## Ba8Sr7Ca8GdTaMo7O48 [P1]
HSE06 results
calculated VBM–CBM gap: 3.5 eV

## Pt$_{5}$ScTe$_{2}$ [No. 139]
r2SCAN results
ρ: 12.88 g/cm^3
cohesive energy (E$_{coh}$): 5.39 eV per atom
DOS at the Fermi level: 0.406 per eV per atom

## As$_{4}$Th$_{3}$ [No. 166]
r2SCAN+rVV10 results
mean atomic volume: 28 Å^3/atom

## As$_{3}$In$_{5}$Li$_{2}$Te$_{4}$ [No. 119]
HSE06 results
calculated smallest valence-to-conduction band separation at the same k-point: 1.16 eV
bandgap calculated with spin–orbit coupling (SOC): 0.96 eV

## CaCuLuS$_{3}$ [No. 62], (201)-oriented surface
r2SCAN results
specific surface energy: 0.8 J m-2

## NiCo4Te10 [Pnnm]
r2SCAN results
net magnetic moment μ: 0.4 μB per atom

## CaGa$_{2}$Pt$_{2}$ [No. 139], (103)-oriented surface
r2SCAN results
specific surface energy: 1.1 J m-2

## pyrite-type MgSe$_{2}$
the study of doping limits (r2SCAN, against HSE06's band edges) results
n-type doping limit below the conduction band minimum: 0.82 eV
p-type dopability limit above the valence band edge: -0.10 eV
higher of the two doping limits, each measured into the gap from its band edge: 0.82 eV

## Cd$_{6}$Mg$_{14}$Se$_{35}$SnZn$_{14}$ [No. 8], (201)-oriented surface
r2SCAN results
specific surface energy: 0.5 J m-2

## LaN$_{2}$W [No. 62]
r2SCAN results
shear modulus: 88 GPa
modulus of elasticity in tension: 210 GPa

## Cu$_{11}$Ga$_{4}$Zn [No. 35], (001)-oriented surface
RPBE results
remark: on the CuGa side of (001), next to Cu
dissociative adsorption barrier of gas-phase H$_{2}$ (RPBE): 0.93 eV
transition-state energy E$_{TS}$ for dissociative adsorption of H$_{2}$ with the RPBE functional: 0.93 eV
DFT-RPBE energy of side-by-side H$_{2}$ dissociation products: 0.53 eV

## AuHgRe$_{2}$Ti$_{3}$ [No. 107]
r2SCAN results
shear modulus: 76 GPa
modulus of elasticity in tension: 201 GPa